Simulation summary

Formula & System & Theory & Remark & Result \\
\hline
4H-SiC (P63mc) at a substitutional Cd doping level of 7.6×10²⁰/cm³ (1.56% of C lattice sites) & periodically repeated neutral dopants, h site coordinated by 4 Si, r2SCAN lattice constants of the pristine host, site symmetry 3m, no SOC & HSE06 on r²SCAN geometries & not checked against measurements & magnetic moment per impurity atom 2 Bohr magnetons; local magnetization on Cd 0.41 Bohr magnetons; mag. moment on the atoms bonded to Cd 0.44 Bohr magnetons \\
InGaZnO4 (R3m) with Ce on 11.1% of the In sites (1.4×10²¹ cm⁻³) & crystal with Ga and Zn in separate layers, periodic array of neutral dopants, at the undoped r2SCAN lattice, no spin-orbit coupling & TASK on r²SCAN geometries & not checked against measurements; dopant states pin the Fermi level, so the carrier count is an estimate & magnetic moment per impurity atom 0.81 Bohr magnetons; local magnetization on Ce 0.78 Bohr magnetons; mag. moment on the atoms bonded to Ce -0.05 Bohr magnetons \\